We ran HSE06 on a vacancy on the O sublattice in monoclinic hafnium oxide (No. 14) (charge -2, spin 1, on the O site with 4 Hf at a mean 2.20 Å, about C1 symmetry, nucleus: Hf with 6 O at 2.05 to 2.29 Å, 3.3 Å from the atom with the most spin) (remark: hardly checked against measurements for such a metal; the ground state is unsure; the orbital term is left out, and may be large; the isotropic part lacks core polarization) and found that its isotropic hyperfine coupling constant of ¹⁷⁷Hf is -5.27 MHz and its ¹⁷⁷Hf anisotropic hyperfine parameter b (A∥ = a + 2b) is -1.54 MHz.